| crystal | symmetry | case | theory | hole eff. mass (directional harmonic avg.) [m_0] |
|---|---|---|---|---|
| Ge3N4 | P31c | +2.4% uniaxial strain along [0001] | DFT (LDA) | 1.490 |